Calculated properties

(010)-oriented CsHgFCl$_2$ surface [P2$_1$/m], 4.5 Å film by HSE06 (remark: doubtful: the cells may differ in a second way, such as a distortion that only some of them made, so their differences needn't come from the stated change) => calculated smallest direct gap 4.954 eV
(100)-oriented Cs$_2$ZrCl$_4$Br$_2$ surface [C2/m], 12.8 Å film by PBEsol => calculated smallest direct gap 3.276 eV